formula; symmetry; case; theory; remark; result; lab value
Cs2GeCl5I; I4mm; -; optB88-vdW; -; average electron effective mass 0.50 m0; -
Sn4Si3C; P3m1; +2.25% biaxial strain in the (0001) plane; MACE-MPA-0 (machine-learned potential); without LO-TO splitting; highest phonon wavenumber at q = 0 (without LO–TO splitting) 446 cm-1; -
Sc2GaAlN4; P3m1; -; r²SCAN; -; hole effective mass m_h* harmonically averaged over directions 3.588 m0; -
SrLaAgIn; F-43m; -; BEEF-vdW; -; cell volume per atom 31 A^3/atom; -
In2S2Te; Immm; -; WC; -; calculated VBM–CBM gap 0.0 eV; -
Ta3Ru4Cu; Pmmm; +3% uniaxial strain along [001]; PBEsol; -; lowest zone-center optical phonon frequency (negative if imaginary) 73.46 cm-1; -
K3RbCl4F4; Amm2; -; HSE03; -; average electron effective mass 1.55 m0; -
CsRbSn2O3; R-3m; at 3 GPa; LDA; -; calculated direct gap E_g,dir 0.506 eV; -
Sn2O3; P21/c; -2.25% biaxial strain in the (001) plane; PBEsol; -; total (electronic + ionic) dielectric constant 21; -
FeCu5Pt2; I4/mmm; -; MACE-MPA-0 (machine-learned potential); not the ground state; ΔH_f -0.1 eV/atom; -
HfTiSe4; P2/m; at 2 GPa; rVV10; -; D(E) averaged from about 0.2 eV below to about 0.2 eV above E_F 0.240 states/eV per atom; -
Ta3Zn; Pm-3n; -; PET-OMat-S (machine-learned potential); without LO-TO splitting; highest phonon wavenumber at q = 0 (without LO–TO splitting) 226 cm-1; -
Sr2CaZr3N6; C2/m; -; HSE03; -; cell volume per atom 14 A^3/atom; -
tetragonal yttrium disilicide; -; -1.5% uniaxial strain along [100]; PBEsol; -; lowest zone-center optical phonon frequency (negative if imaginary) 100.9 cm-1; -
Sr2PtAuN; P4/mmm; -; r²SCAN; -; cell volume per atom 22 A^3/atom; -
L12 Pt3In; Pm-3m; +2.25% uniaxial strain along [111], other dimensions held; optB88-vdW; -; "D(E) averaged from about 0.2 eV below to about 0.2 eV above E_F 0.837 states/eV per atom; avg. Fermi velocity v_F 3.649 10⁵ m/s; E_strained − E_unstrained 7.600 meV/atom; uniaxial stress (tension positive) 5.994 GPa"; -
Al5N2P2As; R3m; -2% uniaxial strain along [1-100]; r²SCAN+rVV10; -; cell volume per atom 16 A^3/atom; -
TiIrGe; F-43m; -; PBEsol; -; D(E) averaged from about 0.4 eV below to about 0.4 eV above E_F 1.106 states/eV per atom; -
SbAsS3; Pmn2_1; -; r²SCAN+D3(BJ); -; "mass per unit volume 4.151 g/cm^3; average distance from each atom to its closest neighbor 2.382 Å; unit-cell edge length a 3.684 Å; unit-cell edge length b 11.35 Å; c lattice constant 11.21 Å; average As-site bond length (first coordination sphere) 2.750 Å"; SbAsS3 (getchellite, P21/c): density 3.92 g/cm³
Mn2CoZn; P4mm; -0.75% biaxial strain in the (100) plane; r²SCAN; -; magnetic moment 2.2 μB per atom; -
Zr2Ti3WC6; P4/mmm; -; optB86b-vdW; doubtful: it includes the strain energy of another functional's geometry; ΔH_f -0.7 eV/atom; -
Ag2B2SeTe3; C2; +1.5% biaxial strain in the (001) plane; r²SCAN; -; "maximum first-shell B–neighbour separation r_max 2.323 Å; lattice strain perpendicular to the (001) planes -1.499 %"; -
LaGaZn; C2/m; on the lattice of LaGaAl; r²SCAN; -; "electron-phonon coupling constant λ 0.798; 300 K electron mean free path 2.795 nm"; -
Al3N2As; I-4m2; -; LDA; -; cell volume per atom 13 A^3/atom; -